Simulation summary

Within r²SCAN+SOC, SrGeN2 (P21/c, monoclinic) is found to have a calculated VBM–CBM gap of 3.22 eV. CdSn5Se6 (C2/m) was studied in r²SCAN (remark: doubtful: the gap is so narrow that the bands may be inverted), where its hole eff. mass (directional harmonic avg.) equals 0.157 m0. Within PBEsol+DMFT, iron at the titanium position (12-fold site) in Ti3B4 (Immm, orthorhombic) (Fe doping level: 6.67%) is found to have a largest long-lived d-shell local moment in the paramagnetic state of 0.873 Bohr magnetons and a largest equal-time local magnetic moment of any d shell of 2.012 Bohr magnetons. Carbon at the nitrogen position (site 3 of 3) in CaB2N3H13 (P21/c, monoclinic) (1 of 12 replaced) was studied in HSE06+D3, where its calculated max. energy gap near EF equals 3.517 eV, its calculated HOMO-LUMO gap equals 3.517 eV and its net μ_spin per cell equals 1 Bohr magnetons. Al substituting for Ga in Ag2Ga2SSe3 (C2) (1 in 8) was studied in HSE06, where its calculated max. energy gap near EF equals 1.768 eV and its calculated HOMO-LUMO gap equals 1.768 eV. Within HSE06, neutral antisite silver on the chlorine sublattice in PbAgCs2Cl6 (I4/m, tetragonal) (40-atom host supercell) is found to have a DOS within ~0.4 eV of EF of 0.127 states/eV per atom. Within PBEsol+DMFT, the (001) surface of TaTi2O6 (P42/mnm) (13.4 Å film) is found to have a largest long-lived d-shell local moment in the paramagnetic state of 0.870 Bohr magnetons and a largest equal-time local magnetic moment of any d shell of 1.369 Bohr magnetons. GaIn4AsSb4 (Imm2, orthorhombic) was studied in r²SCAN, where its a equals 4.516 Å, its unit-cell parameter b equals 4.516 Å and its unit-cell parameter c equals 31.91 Å.